1. Ir(111) with fcc-site O at one-quarter-monolayer coverage in a (2×2) arrangement, band of the bend of OH bonded to two Ir (the higher in wavenumber of 2 such; one mode per cell) at the reacting site after the step Ru(EtCp)2 → C14H17Ru* + H* (Ru(EtCp)2 dissociates at a C-H bond of an ethyl's CH3), lateral cell size 1.0 nm²: r2SCAN+rVV10 (remark: such values missed their lab check in r2SCAN+rVV10; the product may have lower forms) ν̃_harm 750 cm⁻¹, harmonic frequency of the deuterated isotopologue (D replacing H) 550 cm⁻¹